First-principles data

Task: estimate the PBEsol+DMFT result for Zr11TaCo2Ga4 (Amm2).
Answer: largest lasting moment of a d shell in the paramagnet 0.064 μB and largest instantaneous moment of a d shell 1.445 μB

Q: What does MACE-MPA-0 (machine-learned potential) give for Ag8Sb (I4/mmm) (remark: without LO-TO splitting)?
A: The highest zone-center phonon is 126 cm-1.

Task: estimate the r²SCANh result for ZnHgSeTe (C2) (remark: doubtful: it includes the strain energy of another functional's geometry).
Answer: energy of mixing from Hg2SeTe and Zn2SeTe in the I-42m structure 9.853 meV/atom

Q: What does PBEsol give for a neutral S-on-Se antisite defect (S_Se) in a sheet of SnSSe (24 atoms per supercell)?
A: The electron affinity is 5.25 eV.

Q: What does LDA give for Nb replacing Se (Nb_Se) (site 2 of 2) in epsilon-InSe (1/16 substitution) (remark: doubtful: the moment doesn't fit the electron count, so bands are partly filled on this k-mesh)?
A: The net spin moment of the cell is 0.661 μB and the largest spin moment on one atom is 0.362 μB.

Task: estimate the BLYP result for a neutral O monovacancy (V_O) in BaIr2O6 (P-31m) (27-atom supercell, elemental reference states) (remark: doubtful: it includes the strain energy of another functional's geometry).
Answer: formation energy 2.34 eV

Task: estimate the PBEsol result for ScNbSi (P4/nmm) (remark: without LO-TO splitting).
Answer: highest zone-center phonon 334 cm-1

Task: estimate the MACE-MPA-0 (machine-learned potential) result for RuIrO4 (I4_1md).
Answer: volume 11.0 Å³/atom

Task: estimate the r2SCAN result for a (100) slab of Zr2PdH2 (thickness ≈ 8 Å, O substituted for the outermost H).
Answer: work function 3.65 eV

Q: What does BLYP give for NaOsF6 (C2)?
A: The magnetic moment is 0.38 μB/atom.

Task: estimate the HSE06 result for a (010) slab of NiCu2Al2 (~7 Å thick ({001} of the parent tetragonal lattice)).
Answer: work function 4.40 eV

Task: estimate the HSE06 result for Ag2CdSnS2Se2 (P1).
Answer: formation energy -0.41 eV/atom

Task: estimate the PBEsol result for MgIn2S2Te2 (C2) (remark: doubtful).
Answer: mean electronic relative permittivity 7.553 and long-wavelength refractive index (mean over directions) 2.748

Task: estimate the SCAN result for a free-standing 2D crystal of Hf2PtSe4Te2 (Cm) (1-layer) (remark: doubtful).
Answer: electron affinity 4.52 eV

Q: What does HSEsol give for a (100)-oriented surface of PtCuAl4 (C2/m) (6.7 Å thick film)?
A: The density of states within about 0.2 eV of the Fermi level is 0.454 states/eV per atom.

Task: estimate the HSE12s result for a (100)-oriented surface of Rb5Cl4I (C2/m) (6.8 Å thick film).
Answer: electron affinity 1.63 eV